First-principles data

Bi3 Te1 in Pmm2 by r2SCAN+rVV10 → Bi 6s PDOS per atom integrated over occupied states 1.9, occupied Bi 6s band center relative to the Fermi level -11.05 eV, Bi 6p PDOS per atom integrated over occupied states 3.0, occupied Bi 6p band center relative to the Fermi level -2.94 eV, Te 5s PDOS per atom integrated over occupied states 1.9, occupied Te 5s band center relative to the Fermi level -11.64 eV